Relaxed structures from a DFT study of N on O's site near the interface of amorphous HfO2 on amorphous InGa3Zn2O8

They can include metastable forms and reference structures, such as a clean host or a free molecule. Learned potentials proposed many of the starting structures, and made any amorphous part.

A periodic cell (Ga60Hf80In20NO319Zn40, charge +5), relaxed in HSE06:
520
Lattice="11 11 0 -11 11 0 0 0 25.96" pbc="T T T"
O -4.702 8.376 0.05
Ga 0.846 15.883 0.144
Ga 0.877 4.85 0.219
O 0.582 12.313 0.34
O 0.625 1.341 0.394
Ga -9.193 9.341 0.52
Ga 1.835 9.304 0.583
O -6.679 10.971 0.626
O 4.52 5.726 0.656
O 4.304 10.988 0.665
O 4.504 16.748 0.698
O 0.622 18.95 0.685
O 0.674 7.91 0.769
O 3.506 8.45 0.892
O -7.549 8.458 0.904
O -0.759 16.85 0.877
O -0.734 5.803 0.993
Zn -6.246 12.881 0.956
Zn 4.746 12.908 0.982
In -1.256 2.432 1.117
In -1.287 13.437 1.075
O 7.69 9.941 1.285
O -3.339 9.97 1.383
O -3.786 16.859 1.609
O 1.853 5.49 1.706
O -3.805 5.863 1.731
Zn 7.28 11.842 1.708
Zn -3.744 11.867 1.735
O 1.798 16.487 1.659
Zn -3.917 7.946 1.837
Zn 7.101 7.954 1.765
In 9.756 9.828 1.827
In -1.257 9.845 1.902
O -10.035 10.312 1.886
O 0.998 10.334 1.922
Zn -5.244 15.565 1.988
Ga -6.506 9.751 2.077
Ga 4.544 9.766 2.086
Ga -9.603 12.274 2.131
Ga 1.364 12.275 2.1
O 3.113 13.012 2.138
O -4.798 13.604 2.111
Zn 5.706 15.587 2.089
O -7.848 13.008 2.161
O 6.186 13.617 2.152
Ga 0.466 17.766 2.212
Ga 0.519 6.75 2.306
O -1.912 7.795 2.326
O -1.924 18.792 2.311
O 0.631 3.03 2.433
In 3.473 6.784 2.393
O 0.549 14 2.358
O -2.122 3.692 2.544
O 9.317 11.849 2.475
O -1.673 11.882 2.486
O -2.155 14.704 2.528
Ga -2.122 16.578 2.491
In 3.428 17.754 2.453
Ga -2.082 5.562 2.553
Zn 2.651 3.83 2.695
Zn 2.599 14.828 2.66
O 5.277 8.07 2.812
O -5.808 8.041 2.876
O -5.267 11.033 2.999
O 5.802 11.035 2.978
O 1.703 7.876 3.146
O 1.662 18.821 3.133
O 4.299 4.905 3.28
O 4.207 15.891 3.337
O -7.717 10.15 3.398
O 3.354 10.17 3.43
O -0.45 16.765 3.501
O -0.385 5.75 3.583
Zn -3.49 13.842 3.622
Zn 7.519 13.891 3.614
Ga -9.537 9.63 3.685
Ga 1.524 9.686 3.705
Zn -6.976 11.974 3.668
Zn 4.058 12.015 3.651
Ga 0.153 15.052 3.848
Ga 0.265 4.065 3.953
O -0.746 9.664 4.035
O -9.844 11.695 4.023
O -0.712 20.626 3.983
O 1.161 11.744 4.053
O -2.899 17.063 4.229
O -2.806 6.055 4.285
In -1.949 7.945 4.494
Ga -4.285 10.602 4.465
Ga 6.755 10.603 4.463
In -0.932 11.812 4.515
In 10.079 11.775 4.487
O 1.878 15.235 4.539
In -1.939 18.927 4.454
O 2.002 4.383 4.612
O 3.551 6.966 4.706
Ga -5.544 7.801 4.715
Ga 5.465 7.827 4.673
O -3.91 8.842 4.658
O 7.096 8.832 4.693
O -3.021 11.943 4.933
O 3.454 17.84 4.887
O -0.665 2.891 5.027
Ga 3.671 5.128 5.048
O 8.041 11.889 4.975
O -0.774 13.969 5.008
O -4.496 14.56 5.061
O 6.697 14.571 5.149
Ga 3.461 15.985 5.133
O 3.725 12.973 5.223
O -7.349 12.852 5.279
Ga -3.82 16.172 5.492
Ga -3.681 5.202 5.621
O 1.666 9.351 5.555
O 1.619 20.328 5.564
O 5.762 6.315 5.698
O -5.069 6.384 5.749
Ga 2.801 8.039 5.992
O -5.15 11.151 6
O 5.863 11.202 5.956
In -9.099 12.038 5.992
In 1.952 12.256 5.973
Zn -6.006 13.828 6.137
Zn 5.156 13.838 6.132
Ga 2.716 18.99 6.095
O 4.607 8.641 6.326
O -6.471 8.652 6.308
O -1.159 7.804 6.411
O -1.285 18.875 6.416
O -0.186 0.312 6.549
O -0.197 11.311 6.547
Zn 0.033 9.313 6.597
Zn -0.012 20.301 6.633
Ga -3.606 12.045 6.745
Ga -0.444 3.216 6.806
Ga 7.447 11.988 6.774
Ga -0.513 14.403 6.766
O 4.123 15.442 6.781
O 3.841 4.529 6.87
O -0.021 4.977 7.061
Ga -6.293 10.302 7.133
Ga 4.745 10.329 7.085
O -2.725 5.105 7.236
O -3.134 16.214 7.219
O 1.246 2.586 7.27
Zn 1.862 5.121 7.291
O 1.084 13.639 7.271
O -0.542 16.129 7.317
Ga -1.286 6.291 7.42
Zn -5.48 7.217 7.406
Zn 5.631 7.172 7.421
O 3.063 11.018 7.352
O 2.175 7.147 7.45
O -7.997 10.934 7.457
O -4.716 13.319 7.519
O -1.898 13.316 7.498
O 6.396 13.259 7.59
Ga -1.946 17.634 7.595
O -1.779 2.27 7.674
O 1.986 18.46 7.697
O 8.329 10.695 7.808
O -2.725 10.753 7.812
Ga -1.106 11.661 8.137
O 7.359 7.622 8.228
O -3.856 7.668 8.302
Ga 9.946 11.529 8.259
Zn 0.828 16.939 8.284
In -3.273 14.583 8.524
O 0.516 9.654 8.557
O -5.269 10.39 8.645
O 5.794 10.365 8.575
In -3.206 3.54 8.681
Ga 4.381 15.59 8.667
O 0.328 20.874 8.673
Ga 2.228 10.33 8.848
Ga 4.263 4.573 8.876
Ga -3.553 9.379 8.868
Ga 7.395 9.373 8.867
O 4.467 17.505 8.881
Zn 1.891 2.293 8.986
O 4.567 6.552 8.951
Ga -8.817 10.199 8.954
Zn 1.817 13.688 8.982
O -0.822 6.752 9.158
Ga 2.731 7.274 9.242
Zn -5.471 12.411 9.155
Zn 5.545 12.41 9.191
O -7.151 13.764 9.232
O 3.827 13.881 9.16
O -0.885 17.959 9.187
O 2.419 5.274 9.322
Ga 2.811 18.313 9.441
O -7.49 9.071 9.542
O 3.425 9.065 9.468
O 6.153 15.631 9.454
O 2.178 16.516 9.638
O -4.926 15.516 9.671
Ga -0.231 8.48 9.781
O 2.007 11.784 9.909
O -3.712 12.94 9.916
O -1.006 11.972 9.961
Ga -0.359 19.752 10.032
In -4.587 6.658 10.08
O -1.929 9.206 10.069
O -8.902 11.631 10.088
O 9.891 11.922 10.101
O 7.172 13.036 10.148
O 8.845 9.313 10.167
In 6.243 6.586 10.302
O -2.158 15.168 10.333
O -2.115 4.115 10.53
O 1.338 7.701 10.539
O 6.311 8.775 10.543
O 0.918 2.926 10.598
O -4.473 8.91 10.574
Ga -6.109 9.857 10.641
Ga -1.52 16.9 10.61
O 1.285 18.958 10.568
Ga -1.409 5.824 10.658
Ga 4.711 9.764 10.721
O 1.083 14.141 10.705
O 4.801 11.584 10.765
Ga 1.649 4.567 10.858
O -5.987 11.678 10.884
Ga -2.595 11.898 10.915
Ga 8.294 11.899 11.05
Zn 0.555 11.477 11.099
Zn 0.525 0.531 11.182
O -2.802 6.81 11.231
In 3.371 12.993 11.155
Zn -3.838 14.461 11.209
O -2.919 17.837 11.221
In -7.5 12.964 11.277
Ga 1.783 15.799 11.366
O 3.313 4.09 11.606
O 0.116 5.289 11.614
Zn 7.211 14.477 11.604
O -0.102 16.351 11.613
Ga -2.894 8.719 11.661
Ga 7.857 8.81 11.715
O 3.474 15.024 11.687
O -5.825 6.625 11.757
O 0.347 9.701 11.91
In -0.742 14.162 11.909
O 0.047 20.696 11.863
In -0.765 3.109 12.062
O 5.21 6.405 12.082
O -2.907 10.612 12.18
O -6.588 9.279 12.307
O 7.714 10.682 12.291
O 4.238 9.202 12.405
O -2.705 13.105 12.389
Ga 1.201 8.121 12.455
O 8.354 13.092 12.548
Ga 4.696 16.069 12.472
Ga 1.072 19.118 12.452
Ga 3.815 5.454 12.674
O 0.032 12.405 12.797
O 2 17.391 12.802
O 0.033 1.346 12.926
O -8.135 11.987 12.949
O 2.867 12.048 12.931
O 2.281 6.533 12.953
Zn -5.305 8.019 13.032
N -4.798 14.531 12.999
O 6.113 15.053 13.009
O -0.37 7.391 13.24
Zn 5.568 7.991 13.232
O -5.725 13.767 13.26
O 1.189 14.826 13.297
O -0.508 18.507 13.319
O -3.413 8.328 13.394
O 7.454 8.276 13.399
O 1.3 3.719 13.472
Zn -7.586 10.2 13.543
Zn 10.373 10.448 13.503
Zn -0.312 10.506 13.496
O -1.478 15.247 13.631
O -1.315 4.298 13.731
Zn 3.374 10.283 13.687
Hf 0.089 16.594 13.719
Hf 0.291 5.538 13.788
Hf -3.238 11.643 13.953
O -4.33 15.123 13.98
Hf 7.519 11.875 14.139
Hf 1.628 13.065 14.083
O 2.012 19.657 14.062
Hf 1.626 1.94 14.16
O 1.938 8.751 14.235
O 4.165 16.314 14.299
O 4.149 5.35 14.498
Zn -2.053 7.556 14.49
Zn -2.177 18.639 14.516
Hf 3.024 17.947 14.674
O -6.122 7.979 14.837
O -1.78 10.705 14.784
O 5.903 13.065 14.838
Hf 3.083 7.178 14.93
O 8.979 10.725 14.855
O -4.84 10.906 15.01
O 4.896 8.027 15.067
O -10.453 10.813 15.082
O 0.765 11.21 15.052
Hf 5.508 15.016 15.076
O -2.461 13.149 15.227
O 6.166 10.661 15.265
O 8.68 13.21 15.344
O 1.387 16.82 15.334
O -1.292 17.009 15.342
O 1.573 5.809 15.377
O -7.748 10.564 15.439
O -7.644 13.53 15.413
O 3.296 13.569 15.396
Hf -2.368 15.199 15.434
O -1.081 6.081 15.48
O -3.892 5.138 15.582
O 3.308 10.655 15.593
Hf -2.044 4.235 15.703
Hf -6.065 14.877 15.671
O 0.603 13.568 15.866
O 0.787 2.101 15.998
Hf -0.863 12.118 16.139
Hf -0.914 0.94 16.171
O -3.101 8.263 16.153
Hf -4.948 8.893 16.156
Hf -9.446 9.447 16.174
Hf 4.715 11.952 16.179
O 7.835 7.9 16.25
Hf 1.4 9.675 16.306
Hf -6.376 11.724 16.288
O -4.137 15.886 16.306
Hf 6.124 9.021 16.455
O 2.769 18.774 16.551
O 2.584 7.894 16.739
O -0.106 8.151 16.711
O -5.17 13.315 16.666
O -0.116 19.027 16.716
O -0.247 4.167 16.904
Hf 0.128 17.012 16.901
Hf 0.438 6.186 16.992
O -1.117 15.259 17.009
Hf 2.159 14.041 17.097
O 5.238 15.102 17.083
Hf 2.058 3.109 17.278
O -0.438 10.526 17.328
O 4.115 4.183 17.372
O -5.52 7.532 17.568
O -5.606 10.358 17.585
O 10.195 10.434 17.558
O -2.663 4.387 17.665
O 5.324 7.477 17.714
O 6.101 12.347 17.651
Hf -4.189 5.75 17.8
Hf -1.828 8.656 17.762
O 1.765 15.835 17.832
Hf -1.886 19.615 17.759
O 7.476 9.787 17.934
O 4.915 10 17.874
O -8.676 10.072 17.871
O -7.448 12.673 17.863
O -1.466 12.796 17.94
O 3.634 12.878 17.876
Hf -4.355 17.053 17.919
O -1.394 1.871 17.957
O 2.233 10.183 17.998
O 1.847 5.003 18.055
O -2.936 10.292 18.251
Hf -7.456 8.06 18.478
Hf 3.52 8.369 18.531
O 1.187 13.042 18.507
O -2.784 7.038 18.634
O -2.704 17.835 18.62
O 1.233 2.002 18.709
Hf -0.965 3.733 18.845
Hf -5.852 13.934 18.802
Hf 5.383 13.933 18.827
O -0.39 5.95 18.879
Hf -0.676 14.495 18.93
O -0.236 16.742 18.913
O 1.56 7.8 19.163
O -5.049 15.82 19.241
O 1.644 18.652 19.151
Hf 6.415 11.05 19.261
Hf -1.142 11.247 19.273
Hf -8.303 11.49 19.37
Hf 10.051 11.477 19.353
Hf 2.701 11.64 19.369
O 6.066 15.916 19.397
Hf -4.461 11.036 19.525
O 3.726 17.308 19.473
O -0.932 8.979 19.568
O -4.105 13.161 19.597
O -0.977 19.407 19.56
O 3.696 6.59 19.687
O -2.23 15.394 19.837
Hf 1.646 5.871 19.92
O -6.303 12.027 19.945
O 6.979 13.188 19.874
Hf 1.704 16.679 19.878
O -7.347 9.471 19.962
O 4.681 12.024 20.018
O -10.186 10.731 20.074
O -2.22 4.553 20.175
O 3.244 9.632 20.207
O 8.356 10.843 20.16
O 0.722 11.015 20.215
O 0.589 4.106 20.343
O -1.085 13.046 20.41
O -6.888 14.492 20.408
O 4.225 14.477 20.41
O 0.743 14.898 20.396
Hf -1.585 17.365 20.386
O -1.091 2.144 20.512
Hf -1.611 6.466 20.492
O -2.701 11.12 20.607
Hf 0.744 19.764 20.621
Hf 0.899 8.999 20.677
O 6.139 9.752 20.934
O -4.766 9.771 21.034
Hf 4.577 5.389 21.169
O -8.631 12.62 21.158
O 2.418 12.674 21.166
Hf -3.343 14.29 21.232
Hf 4.702 16.346 21.155
O 0.277 6.941 21.287
O 0.312 17.748 21.295
O -2.91 18.626 21.3
O -2.891 7.72 21.378
Hf 7.667 14.305 21.394
Hf 0.611 2.481 21.523
Hf 0.554 13.163 21.557
O 2.535 5.631 21.736
O 2.646 16.674 21.677
Hf 8.065 9.587 21.816
O -4.464 15.892 21.79
O -5.704 7.206 21.944
Hf -6.591 9.072 21.866
Hf 4.366 9.104 21.918
O -0.767 20.537 21.916
O -4.406 4.923 21.965
O 5.261 7.187 21.992
Hf -2.789 9.649 21.997
Hf -6.806 13.065 22.042
Hf 4.251 13.062 22.036
O 2.297 19.477 22.02
O -0.664 9.557 22.079
O 2.271 8.479 22.201
O -2.015 16.386 22.203
O -1.935 5.6 22.416
O -4.773 13.176 22.395
O -6.774 11 22.496
O 6.25 13.192 22.547
O 4.261 11.015 22.557
Hf -3.819 17.602 22.846
O -2.333 13.765 22.901
O -6.815 15.02 22.872
O 4.215 15.026 22.878
O -2.291 2.824 23.043
Hf -3.772 6.665 22.954
Hf 1.588 6.796 23.123
O 0.423 14.414 23.118
Hf 1.668 17.805 23.058
O 0.401 0.985 23.218
O 0.482 3.539 23.173
O 0.501 11.902 23.258
O 7.203 8.641 23.46
O 8.641 10.729 23.486
O -3.741 8.682 23.582
O -2.256 10.748 23.672
Hf -0.358 21.21 23.749
Hf -1.366 15.361 23.838
Hf -0.249 10.168 23.941
O 0.327 19.246 23.883
Hf -1.379 4.431 23.979
O 0.278 8.197 24.028
O -6.719 8.936 24.004
O 4.295 8.957 24.027
O -7.835 12.742 24.01
O 3.172 12.737 24.057
O 5.818 5.942 24.402
O 3.114 6.381 24.367
Hf -3.895 13.163 24.358
O 0.32 16.795 24.417
O 3.12 17.393 24.374
O -5.194 5.992 24.452
Hf -7.08 10.874 24.541
Hf 7.111 13.203 24.462
O -2.408 17.416 24.493
O 0.301 5.801 24.558
Hf 3.921 10.891 24.589
O -4.918 11.293 24.627
Hf 1.252 2.194 24.672
O -2.458 6.453 24.687
O 6.076 11.303 24.704
Hf 1.261 13.229 24.67
Hf 4.128 4.478 24.791
Hf 4.139 15.507 24.787
O -9.079 10.316 24.941
O 1.909 10.253 24.983
O -2.975 14.877 25.02
Hf 7.485 9.931 25.134
O -2.985 3.914 25.154
Hf -3.503 9.979 25.241
Hf 4.666 7.448 25.319
O -5.588 13.984 25.342
Hf -0.794 18.361 25.313
Hf -6.356 7.479 25.371
O 5.401 14.021 25.401
O 2.316 14.869 25.443
O 2.329 3.83 25.483
Hf -0.824 7.351 25.492
O -0.343 14.515 25.518
O -1.395 20.384 25.485
O -0.32 3.494 25.561
O -1.369 9.391 25.659
Zn -3.736 16.492 25.713
Zn -3.812 5.503 25.829
O 6.351 8.319 25.914
O -2.839 12.273 25.901
O 8.225 12.267 25.903
